Calculated properties

Formula & Space group & Method & Result \\
\hline
FeCoAl$_{2}$ & #139 & r²SCAN & plasma energy 3.50 eV; root mean square (RMS) electron velocity on the Fermi surface 5.12 ×10⁵ m/s; ρ$_{0}$ × λ 20.9 ×10⁻¹⁶ Ω m²; plasma frequency along the direction where it is lowest 3.41 eV; ħω_p (max) 3.69 eV; figure of merit ρλ along the optimal transport axis 20.4 ×10⁻¹⁶ Ω m² \\
Ce$_{2}$Pt$_{2}$In & #127 & r²SCAN & plasma energy 2.22 eV; root mean square (RMS) electron velocity on the Fermi surface 1.89 ×10⁵ m/s; ρ$_{0}$ × λ 22.9 ×10⁻¹⁶ Ω m²; plasma frequency along the direction where it is lowest 2.04 eV; ħω_p (max) 2.53 eV; figure of merit ρλ along the optimal transport axis 19.4 ×10⁻¹⁶ Ω m² \\
PdGe14Si17 & Pm & r²SCAN & plasma energy 1.20 eV; root mean square (RMS) electron velocity on the Fermi surface 3.54 ×10⁵ m/s; ρ$_{0}$ × λ 138 ×10⁻¹⁶ Ω m²; plasma frequency along the direction where it is lowest 0.15 eV; ħω_p (max) 2.00 eV; figure of merit ρλ along the optimal transport axis 51.9 ×10⁻¹⁶ Ω m² \\
CaSnGe & #156 & r²SCAN & plasma energy 1.36 eV; root mean square (RMS) electron velocity on the Fermi surface 4.90 ×10⁵ m/s; ρ$_{0}$ × λ 139 ×10⁻¹⁶ Ω m²; plasma frequency along the direction where it is lowest 1.25 eV; ħω_p (max) 1.41 eV; figure of merit ρλ along the optimal transport axis 129 ×10⁻¹⁶ Ω m² \\
Ca$_{2}$Fe$_{2}$Si$_{2}$C & #12 & r²SCAN & plasma energy 2.81 eV; root mean square (RMS) electron velocity on the Fermi surface 2.93 ×10⁵ m/s; ρ$_{0}$ × λ 20.1 ×10⁻¹⁶ Ω m²; plasma frequency along the direction where it is lowest 1.60 eV; ħω_p (max) 3.61 eV; figure of merit ρλ along the optimal transport axis 12.6 ×10⁻¹⁶ Ω m² \\
SrMg$_{2}$In$_{2}$ & #139 & r²SCAN & plasma energy 4.73 eV; root mean square (RMS) electron velocity on the Fermi surface 6.53 ×10⁵ m/s; ρ$_{0}$ × λ 15.8 ×10⁻¹⁶ Ω m²; plasma frequency along the direction where it is lowest 4.49 eV; ħω_p (max) 4.84 eV; figure of merit ρλ along the optimal transport axis 15.6 ×10⁻¹⁶ Ω m² \\
La$_{2}$Ni$_{2}$Al & #71 & r²SCAN & plasma energy 3.43 eV; root mean square (RMS) electron velocity on the Fermi surface 3.53 ×10⁵ m/s; ρ$_{0}$ × λ 15.5 ×10⁻¹⁶ Ω m²; plasma frequency along the direction where it is lowest 3.40 eV; ħω_p (max) 3.46 eV; figure of merit ρλ along the optimal transport axis 14.2 ×10⁻¹⁶ Ω m² \\
Zr2FeCu & P4/mmm & r²SCAN & plasma energy 4.93 eV; root mean square (RMS) electron velocity on the Fermi surface 4.39 ×10⁵ m/s; ρ$_{0}$ × λ 9.86 ×10⁻¹⁶ Ω m²; plasma frequency along the direction where it is lowest 4.76 eV; ħω_p (max) 5.25 eV; figure of merit ρλ along the optimal transport axis 8.50 ×10⁻¹⁶ Ω m² \\
Cr$_{2}$AlSi$_{3}$ & #99 & r²SCAN & plasma energy 2.71 eV; root mean square (RMS) electron velocity on the Fermi surface 3.50 ×10⁵ m/s; ρ$_{0}$ × λ 24.4 ×10⁻¹⁶ Ω m²; plasma frequency along the direction where it is lowest 2.11 eV; ħω_p (max) 2.97 eV; figure of merit ρλ along the optimal transport axis 20.2 ×10⁻¹⁶ Ω m² \\
Y$_{2}$ScZn & #99 & r²SCAN & plasma energy 2.17 eV; root mean square (RMS) electron velocity on the Fermi surface 2.32 ×10⁵ m/s; ρ$_{0}$ × λ 25.7 ×10⁻¹⁶ Ω m²; plasma frequency along the direction where it is lowest 1.31 eV; ħω_p (max) 2.49 eV; figure of merit ρλ along the optimal transport axis 19.7 ×10⁻¹⁶ Ω m² \\
LaSc$_{3}$Co & #221 & r²SCAN & plasma energy 2.75 eV; root mean square (RMS) electron velocity on the Fermi surface 2.77 ×10⁵ m/s; ρ$_{0}$ × λ 18.9 ×10⁻¹⁶ Ω m² \\
ordered Zr$_{0.5}$Ti$_{0.5}$N & #166 & r²SCAN & plasma energy 7.33 eV; root mean square (RMS) electron velocity on the Fermi surface 7.59 ×10⁵ m/s; ρ$_{0}$ × λ 7.20 ×10⁻¹⁶ Ω m²; plasma frequency along the direction where it is lowest 7.30 eV; ħω_p (max) 7.39 eV; figure of merit ρλ along the optimal transport axis 7.09 ×10⁻¹⁶ Ω m² \\
Sr$_{3}$Cu$_{2}$Si$_{3}$ & #63 & r²SCAN & plasma energy 2.54 eV; root mean square (RMS) electron velocity on the Fermi surface 3.38 ×10⁵ m/s; ρ$_{0}$ × λ 28.6 ×10⁻¹⁶ Ω m²; plasma frequency along the direction where it is lowest 1.33 eV; ħω_p (max) 3.78 eV; figure of merit ρλ along the optimal transport axis 15.0 ×10⁻¹⁶ Ω m² \\
Pd$_{4}$Si & #125 & r²SCAN & plasma energy 5.08 eV; root mean square (RMS) electron velocity on the Fermi surface 5.97 ×10⁵ m/s; ρ$_{0}$ × λ 11.9 ×10⁻¹⁶ Ω m²; plasma frequency along the direction where it is lowest 5.01 eV; ħω_p (max) 5.23 eV; figure of merit ρλ along the optimal transport axis 10.9 ×10⁻¹⁶ Ω m² \\
Mg8InGa2 & C2/m & r²SCAN & plasma energy 5.47 eV; root mean square (RMS) electron velocity on the Fermi surface 8.40 ×10⁵ m/s; ρ$_{0}$ × λ 14.6 ×10⁻¹⁶ Ω m²; plasma frequency along the direction where it is lowest 5.27 eV; ħω_p (max) 5.59 eV; figure of merit ρλ along the optimal transport axis 13.9 ×10⁻¹⁶ Ω m² \\
Nb$_{14}$AlSn & #123 & r²SCAN & plasma energy 4.49 eV; root mean square (RMS) electron velocity on the Fermi surface 3.80 ×10⁵ m/s; ρ$_{0}$ × λ 9.80 ×10⁻¹⁶ Ω m²; plasma frequency along the direction where it is lowest 4.38 eV; ħω_p (max) 4.71 eV; figure of merit ρλ along the optimal transport axis 9.14 ×10⁻¹⁶ Ω m² \\